DFT results

monoclinic ZrO<sub>2</sub>, osmium replacing zirconium (Os<sub>Zr</sub>), q = 0, S = 1, approximate C1 symmetry
functional: DD-PBE0 on HSE06 geometries
integrated spin density summed over all O sites: 0.45 electrons
integrated spin density summed over all Os sites: 1.51 electrons
integrated spin density summed over all Zr sites: 0.04 electrons